{"formula": "NbSe2Br2", "sg": "C2/m", "xc": "rev-vdW-DF2", "density [g/cc]": 5.31, "energy relative to the most stable decomposition products [meV/atom]": -14}
{"formula": "AlB2-type CrB2", "sg": "P6/mmm", "xc": "r2SCAN", "density [g/cc]": 5.21, "energy relative to the most stable decomposition products [meV/atom]": -12, "cohesive energy Ec [eV atom⁻¹]": 5.64, "total DOS at the Fermi energy [per eV per atom]": 0.37, "measured": "density = 5.22 g/cm³ (pycnometry)"}
{"formula": "SrPb", "sg": "Cmcm", "xc": "r2SCAN", "density [g/cc]": 6.70, "energy relative to the most stable decomposition products [meV/atom]": -63, "cohesive energy Ec [eV atom⁻¹]": 3.03, "total DOS at the Fermi energy [per eV per atom]": 0.34}
{"formula": "GdOF", "sg": "R-3m", "xc": "PBE", "density [g/cc]": 7.51, "cohesive energy Ec [eV atom⁻¹]": 6.45, "measured": "GdOF (phase not stated): density = 7.67 g/cm³"}
{"formula": "MnGa4O8", "sg": "C2/m", "xc": "r2SCAN+U", "density [g/cc]": 5.43, "energy relative to the most stable decomposition products [meV/atom]": 4}
{"formula": "FeF4", "sg": "P-421m", "xc": "r2SCAN+U", "density [g/cc]": 3.54}
{"formula": "Mn2SeS", "sg": "Pmmn", "xc": "r2SCAN+rVV10", "density [g/cc]": 5.07, "energy relative to the most stable decomposition products [meV/atom]": 6, "cohesive energy Ec [eV atom⁻¹]": 4.19}
{"formula": "La2IrSi2", "sg": "Cc", "xc": "PBE", "density [g/cc]": 7.88, "energy relative to the most stable decomposition products [meV/atom]": 77, "cohesive energy Ec [eV atom⁻¹]": 5.80, "total DOS at the Fermi energy [per eV per atom]": 0.70}
{"formula": "LaIn3", "sg": "Pm-3m", "xc": "r2SCAN", "density [g/cc]": 7.41, "cohesive energy Ec [eV atom⁻¹]": 3.37, "total DOS at the Fermi energy [per eV per atom]": 0.58}
{"formula": "Er6AcIr2Po2", "sg": "Imm2", "xc": "r2SCAN", "density [g/cc]": 10.91, "energy relative to the most stable decomposition products [meV/atom]": 50, "total DOS at the Fermi energy [per eV per atom]": 0.80}
{"formula": "BaVNiAs2", "sg": "P4/nmm", "xc": "r2SCAN", "density [g/cc]": 6.23, "energy relative to the most stable decomposition products [meV/atom]": 2, "cohesive energy Ec [eV atom⁻¹]": 4.23, "total DOS at the Fermi energy [per eV per atom]": 0.51}
{"formula": "Ce2Ti7N11", "sg": "C2/m", "xc": "PBE", "density [g/cc]": 5.91, "energy relative to the most stable decomposition products [meV/atom]": -4, "cohesive energy Ec [eV atom⁻¹]": 6.72, "total DOS at the Fermi energy [per eV per atom]": 0.37}
{"formula": "rock-salt RbBr", "xc": "r2SCAN+rVV10", "density [g/cc]": 3.42, "cohesive energy Ec [eV atom⁻¹]": 3.14, "measured": "density = 3.36 g/cm³, cohesive energy = 140.8 kcal/mol"}
{"formula": "MnFe2GeO6", "sg": "R3", "xc": "r2SCAN+U", "density [g/cc]": 5.49, "energy relative to the most stable decomposition products [meV/atom]": 47}
{"formula": "BaMg(CO3)2", "sg": "R-3m", "xc": "PBE", "density [g/cc]": 3.71, "energy relative to the most stable decomposition products [meV/atom]": 7, "cohesive energy Ec [eV atom⁻¹]": 5.94, "measured": "BaMg(CO3)2 (norsethite, R32): density = 3.838 g/cm³ (powder, X-ray density)"}
{"formula": "Y2HfPt3", "sg": "Immm", "xc": "r2SCAN", "density [g/cc]": 12.59, "cohesive energy Ec [eV atom⁻¹]": 6.57, "total DOS at the Fermi energy [per eV per atom]": 0.513}